Simulation summary

When trigonal BaCa$_2$Bi$_2$ (#164) is calculated with PBEsol on HSE06 bands + SOC, the electron mobility at 300 K (mean over directions) is 58.39 cm²/(V s), the electron mobility at 300 K (in the basal plane) is 67.68 cm²/(V s), the electron mobility at 300 K (along c) is 39.82 cm²/(V s), the hole mobility at 300 K (mean over directions) is 48.77 cm²/(V s), the hole mobility at 300 K (in the basal plane) is 28.91 cm²/(V s) and the hole mobility at 300 K (along c) is 88.51 cm²/(V s). We ran PBEsol on HSE06 bands + SOC on zinc-blende SiGe (at p = 3 GPa) and found that its electron mobility at 300 K (mean over directions) is 975.2 cm²/(V s) and its hole mobility at 300 K (mean over directions) is 1487 cm²/(V s). We ran PBEsol on HSE06 bands + SOC on ScAlN2 (C2/m) (+2% uniaxial strain along [100]) and found that its electron mobility at 300 K (mean over directions) is 258.9 cm²/(V s), its electron mobility at 300 K (along the stress) is 305.3 cm²/(V s), its electron mobility at 300 K (across the stress, on average) is 235.8 cm²/(V s), its hole mobility at 300 K (mean over directions) is 175.0 cm²/(V s), its hole mobility at 300 K (along the stress) is 129.9 cm²/(V s) and its hole mobility at 300 K (across the stress, on average) is 197.6 cm²/(V s). We ran PBEsol on HSE06 bands + SOC on tetragonal Be$_2$SSe (#115) (under uniaxial strain of +1.6% in the [110] direction) (remark: doubtful) and found that its electron mobility at 300 K (mean over directions) is 589.7 cm²/(V s), its electron mobility at 300 K (along the stress) is 565.5 cm²/(V s), its electron mobility at 300 K (across the stress, on average) is 601.9 cm²/(V s), its hole mobility at 300 K (mean over directions) is 230.0 cm²/(V s), its hole mobility at 300 K (along the stress) is 226.7 cm²/(V s) and its hole mobility at 300 K (across the stress, on average) is 231.7 cm²/(V s). We ran PBEsol on HSE06 bands + SOC on SrMg2N2 (P-3m1) (-0.75% uniaxial strain along [1-100]) and found that its electron mobility at 300 K (mean over directions) is 258.9 cm²/(V s), its electron mobility at 300 K (along the stress) is 233.6 cm²/(V s) and its electron mobility at 300 K (across the stress, on average) is 271.5 cm²/(V s). We ran PBEsol on HSE06 bands + SOC on tetragonal LiYTe$_2$ (#141) and found that its electron mobility at 300 K (mean over directions) is 78.67 cm²/(V s), its electron mobility at 300 K (in the basal plane) is 101.9 cm²/(V s), its electron mobility at 300 K (along c) is 32.16 cm²/(V s), its hole mobility at 300 K (mean over directions) is 90.93 cm²/(V s), its hole mobility at 300 K (in the basal plane) is 85.11 cm²/(V s) and its hole mobility at 300 K (along c) is 102.6 cm²/(V s). When rhombohedral HInO$_2$ (#160) is calculated with PBEsol on HSE06 bands + SOC, the electron mobility at 300 K (mean over directions) is 127.7 cm²/(V s), the electron mobility at 300 K (in the basal plane) is 142.9 cm²/(V s) and the electron mobility at 300 K (along c) is 97.31 cm²/(V s). We ran PBEsol on HSE06 bands + SOC on MgTe (P-3m1) and found that its electron mobility at 300 K (mean over directions) is 196.8 cm²/(V s), its electron mobility at 300 K (in the basal plane) is 250.6 cm²/(V s), its electron mobility at 300 K (along c) is 89.22 cm²/(V s), its hole mobility at 300 K (mean over directions) is 86.12 cm²/(V s), its hole mobility at 300 K (in the basal plane) is 51.56 cm²/(V s) and its hole mobility at 300 K (along c) is 155.3 cm²/(V s). When trigonal MgZnO$_2$ (#156) is calculated with PBEsol on HSE06 bands + SOC, the electron mobility at 300 K (mean over directions) is 200.7 cm²/(V s), the electron mobility at 300 K (in the basal plane) is 225.1 cm²/(V s), the electron mobility at 300 K (along c) is 151.9 cm²/(V s), the electron mobility at 300 K (along the stress) is 151.9 cm²/(V s) and the electron mobility at 300 K (across the stress, on average) is 225.1 cm²/(V s). We ran PBEsol on HSE06 bands + SOC on tetragonal Ca$_4$PSbO (#107) and found that its electron mobility at 300 K (mean over directions) is 113.0 cm²/(V s), its electron mobility at 300 K (in the basal plane) is 141.0 cm²/(V s), its electron mobility at 300 K (along c) is 57.00 cm²/(V s), its hole mobility at 300 K (mean over directions) is 63.79 cm²/(V s), its hole mobility at 300 K (in the basal plane) is 81.47 cm²/(V s) and its hole mobility at 300 K (along c) is 28.44 cm²/(V s). When zinc-blende cadmium selenide (#216) is calculated with PBEsol on HSE06 bands + SOC, the electron mobility at 300 K (mean over directions) is 754.4 cm²/(V s), the electron mobility at 300 K (along the stress) is 754.4 cm²/(V s), the electron mobility at 300 K (across the stress, on average) is 754.4 cm²/(V s), the hole mobility at 300 K (mean over directions) is 47.25 cm²/(V s), the hole mobility at 300 K (along the stress) is 47.25 cm²/(V s) and the hole mobility at 300 K (across the stress, on average) is 47.25 cm²/(V s). Experimentally, it has an electron mobility of 500 cm²/(V s) (β, single crystal, 300 K, largest measured, nearly pure) and a hole mobility of 10 cm²/(V s) (zincblende, intrinsic). When B3 beryllium telluride (under uniaxial strain of +0.75% in the [001] direction) is calculated with PBEsol on HSE06 bands + SOC, the electron mobility at 300 K (mean over directions) is 372.8 cm²/(V s), the electron mobility at 300 K (along the stress) is 505.1 cm²/(V s), the electron mobility at 300 K (across the stress, on average) is 306.7 cm²/(V s), the hole mobility at 300 K (mean over directions) is 499.5 cm²/(V s), the hole mobility at 300 K (along the stress) is 478.8 cm²/(V s) and the hole mobility at 300 K (across the stress, on average) is 509.8 cm²/(V s). In the lab, unstrained BeTe (zincblende, F-43m) shows a hole mobility of 20 cm²/(V s) (298 K). We ran PBEsol on HSE06 bands + SOC on rhombohedral B$_2$PSb (#160) and found that its electron mobility at 300 K (mean over directions) is 601.5 cm²/(V s), its electron mobility at 300 K (in the basal plane) is 580.5 cm²/(V s), its electron mobility at 300 K (along c) is 643.5 cm²/(V s), its electron mobility at 300 K (in the strained plane, on average) is 612.0 cm²/(V s) and its electron mobility at 300 K (normal to the strained plane) is 580.5 cm²/(V s). When 2H-tungsten diselenide (under uniaxial strain of +0.5% in the [11-20] direction) is calculated with PBEsol on HSE06 bands + SOC (remark: doubtful), the electron mobility at 300 K (mean over directions) is 201.7 cm²/(V s), the electron mobility at 300 K (along the stress) is 198.4 cm²/(V s) and the electron mobility at 300 K (across the stress, on average) is 203.4 cm²/(V s). When unstrained WSe2 (P63/mmc) is measured, the electron mobility is 100 cm²/(V s). When monoclinic Sc$_3$AlN$_4$ (#12) is calculated with PBEsol on HSE06 bands + SOC, the electron mobility at 300 K (mean over directions) is 562.4 cm²/(V s) and the hole mobility at 300 K (mean over directions) is 274.7 cm²/(V s). We ran PBEsol on HSE06 bands + SOC on rhombohedral CdInPS (#160) (under uniaxial strain of -1.2% in the [0001] direction) and found that its electron mobility at 300 K (mean over directions) is 1224 cm²/(V s), its electron mobility at 300 K (along the stress) is 1154 cm²/(V s), its electron mobility at 300 K (across the stress, on average) is 1260 cm²/(V s), its hole mobility at 300 K (mean over directions) is 100.1 cm²/(V s), its hole mobility at 300 K (along the stress) is 29.94 cm²/(V s) and its hole mobility at 300 K (across the stress, on average) is 135.2 cm²/(V s). When monoclinic ScGaAl$_2$N$_4$ (#6) (biaxially strained by -1% in the (100) plane) is calculated with PBEsol on HSE06 bands + SOC, the electron mobility at 300 K (mean over directions) is 592.8 cm²/(V s), the electron mobility at 300 K (in the strained plane, on average) is 719.6 cm²/(V s) and the electron mobility at 300 K (normal to the strained plane) is 339.1 cm²/(V s). When wurtzite beryllium sulphide (#186) (biaxially strained by -1.5% in the (11-20) plane) is calculated with PBEsol on HSE06 bands + SOC (remark: doubtful), the electron mobility at 300 K (mean over directions) is 638.4 cm²/(V s), the electron mobility at 300 K (in the strained plane, on average) is 703.4 cm²/(V s) and the electron mobility at 300 K (normal to the strained plane) is 508.2 cm²/(V s). When trigonal scandium oxysulfide (Sc$_2$O$_2$S) (#164) is calculated with PBEsol on HSE06 bands + SOC, the electron mobility at 300 K (mean over directions) is 60.86 cm²/(V s), the electron mobility at 300 K (in the basal plane) is 67.07 cm²/(V s), the electron mobility at 300 K (along c) is 48.42 cm²/(V s), the electron mobility at 300 K (in the strained plane, on average) is 67.07 cm²/(V s), the electron mobility at 300 K (normal to the strained plane) is 48.42 cm²/(V s) and the hole mobility at 300 K (mean over directions) is 26.00 cm²/(V s). We ran PBEsol on HSE06 bands + SOC on Ge2Si (P3m1) (-1.5% biaxial strain in the (0001) plane) (remark: doubtful) and found that its electron mobility at 300 K (mean over directions) is 765.2 cm²/(V s), its electron mobility at 300 K (in the strained plane, on average) is 706.4 cm²/(V s), its electron mobility at 300 K (normal to the strained plane) is 882.8 cm²/(V s), its hole mobility at 300 K (mean over directions) is 4988 cm²/(V s), its hole mobility at 300 K (in the strained plane, on average) is 6861 cm²/(V s) and its hole mobility at 300 K (normal to the strained plane) is 1242 cm²/(V s). When ScInGa2N4 (C2/m) is calculated with PBEsol on HSE06 bands + SOC, the electron mobility at 300 K (mean over directions) is 1147 cm²/(V s) and the hole mobility at 300 K (mean over directions) is 157.1 cm²/(V s). We ran PBEsol on HSE06 bands + SOC on orthorhombic Ga$_2$SSe$_2$ (#44) (biaxially strained by +1% in the (001) plane) and found that its electron mobility at 300 K (mean over directions) is 348.7 cm²/(V s), its electron mobility at 300 K (in the strained plane, on average) is 350.6 cm²/(V s), its electron mobility at 300 K (normal to the strained plane) is 345.0 cm²/(V s), its hole mobility at 300 K (mean over directions) is 12.26 cm²/(V s), its hole mobility at 300 K (in the strained plane, on average) is 13.62 cm²/(V s) and its hole mobility at 300 K (normal to the strained plane) is 9.536 cm²/(V s). When Sr2AuP (R3m) is calculated with PBEsol on HSE06 bands + SOC, the electron mobility at 300 K (mean over directions) is 113.5 cm²/(V s), the electron mobility at 300 K (in the basal plane) is 127.1 cm²/(V s) and the electron mobility at 300 K (along c) is 86.44 cm²/(V s). When tetragonal hafnium germanate (HfGeO$_4$) (#119) is calculated with PBEsol on HSE06 bands + SOC, the electron mobility at 300 K (mean over directions) is 117.5 cm²/(V s), the electron mobility at 300 K (in the basal plane) is 133.3 cm²/(V s) and the electron mobility at 300 K (along c) is 86.01 cm²/(V s).